Simulation summary

Compound, Symmetry, Case, Theory, Remark, Result
GaInO4Zn, P2/m, "Co-on-Ga substitution, Ga and Zn ordered in rows, charge 0, spin 2, about Cs symmetry, nucleus: In with 6 O at 2.16 to 2.24 Å, 3.66 Å from the atom with the most spin", DFT-HSE06, -, C_Q(¹¹⁵In) 190 MHz; asymmetry parameter η 0.46; spin density integrated over the atom's Voronoi cell 0.000 electrons; N_s↑ − N_s↓ in the atom's PAW sphere -0.001 electrons; integrated d spin density inside the atomic PAW sphere 0.001 electrons
bixbyite In2O3, Ia-3, "N on O's site next to interstitial F, charge -1, spin 1/2, about C1 symmetry, nucleus: In with 5 O at 2.11 to 2.24 Å and 1 N at 2.19 Å, 2.19 Å from the atom with the most spin", DD-PBE0 on HSE06 geometries, "a lower, rearranged state exists", C_Q(¹¹⁵In) 208 MHz; spin density integrated over the atom's Voronoi cell -0.003 electrons